Simulation summary

| Formula | Space group | System | Theory | Remark | Result |
|---|---|---|---|---|---|
| TaGeSi | I4mm | - | WC | - | density of states within about 0.2 eV of the Fermi level 0.280 states/eV per atom; mean Fermi velocity 7.693 10⁵ m/s |
| Mg3Y6CuNi2 | Cmmm | - | PBEsol | - | formation energy -0.2 eV/atom |
| Zr₂HfS₆ | P3̄1m | - | PET-OMat-S+D3(BJ) (machine-learned potential) | - | formation energy -1.7 eV/atom |
| Sc2YAlN4 | P3m1 | - | LDA+SOC | - | mean electron effective mass 0.37 m_e |
| PdBaO₃ | C2/m | - | r²SCAN | - | lattice constant a 10.01 Å; lattice constant b 5.702 Å; lattice constant c 5.317 Å; density 6.486 g/cm³; mean distance to the nearest neighbour 2.158 Å; β of the conventional cell 100.2 ° |
| AgLa₃Mg₂ | P4/mmm | - | PBEsol | without LO-TO splitting | highest zone-center phonon frequency 204 cm-1 |
| Pb₃O₄ (lead(II,IV) oxide) | Pbam | +1.5% biaxial (100) strain at constant perpendicular cell length | r²SCAN | - | mean distance to the nearest neighbour 2.236 Å; shortest distance from O to its first shell of neighbours 2.167 Å; longest distance from O to its first shell of neighbours 2.551 Å |
| orthorhombic perovskite scandium aluminate | - | - | r²SCAN | - | formation energy -3.6 eV/atom |